Calculated properties

1. molybdenum diselenide (MoSe2), ultrathin sheet, isotropic in-plane strain of +3%: HSE ionization potential (IP) 5.87 eV
2. monoclinic Ge6SeTe5 (space group Cm, #8), +1% biaxial strain parallel to (001): r²SCAN atomic volume 27.6 Å³/atom
3. monoclinic Sr9Mg2Gd2Si10 (space group C2/m, #12): PBE+U largest atomic spin magnetic moment 7.060 Bohr magnetons
4. trigonal TaSi5C6 (space group P3m1, #156): GGA-PBE mass density 4.889 g/cc, mean NN distance 1.917 Å, unit-cell parameter a 3.134 Å, c-axis lattice parameter 15.71 Å, Ta-site bond length averaged over the 4 nearest neighbours 2.075 Å
5. tetragonal ZrTi4N5 (space group I4/m, #87): revPBE (remark: doubtful: it includes the strain energy of another functional's geometry) E_f -1.74 eV/atom
6. orthorhombic SrCrSbO4 (space group Pnma, #62): r²SCAN magnetization M 0.43 μB per atom
7. fluorite-type nickel disilicide, under an applied pressure of 4.5 GPa: GGA-PBEsol (remark: without LO-TO splitting) highest-frequency Γ mode without LO–TO splitting 352 cm⁻¹
8. Sn2Si4C5Ge (space group P3m1), +2.4% biaxial strain in the (10-10) plane: r²SCAN atomic volume 14.2 Å³/atom
9. Ba2ZrPbO6 (space group P4/mmm), +3% uniaxial strain along [001]: GGA-PBEsol (remark: doubtful: the gap is so narrow that the bands may be inverted) hole eff. mass (directional harmonic avg.) 1.543 m_0
10. monoclinic Li3V2CrO6 (space group C2/m, #12): PBE+U E_f -2.47 eV/atom
11. monoclinic YSc4InN6 (space group Cm, #8): r²SCAN shortest bond length from N to its first coordination sphere 2.208 Å, maximum first-shell N–neighbour separation r_max 2.413 Å
12. monoclinic HfTi3O8 (space group Cm, #8), under an applied pressure of 20 GPa: GGA-PBE (remark: doubtful) electron effective mass 2.20 m_0
13. trigonal TiPd6Ge3Si3 (space group P3m1, #156): GGA-PBE (remark: not the ground state) mass density 7.938 g/cc, mean NN distance 2.528 Å, unit-cell parameter a 5.516 Å, c-axis lattice parameter 7.847 Å, Pd-site bond length averaged over the 10 nearest neighbours 2.683 Å
14. orthorhombic strontium hafnate (SrHfO3) (space group Cmcm, #63): GGA-PBEsol static dielectric constant 36.6 [observed: SrHfO3 (Pnma): static permittivity 31 (ceramic, at 1 MHz)]
15. BiSbSe3, ultrathin sheet: vdW-DF-cx (remark: doubtful) ionization potential (IP) 5.73 eV
16. B2 MgPd, ε = +3% along [001], all other strain components zero: EAM (force field) (remark: without LO-TO splitting) highest-frequency Γ mode without LO–TO splitting 269 cm⁻¹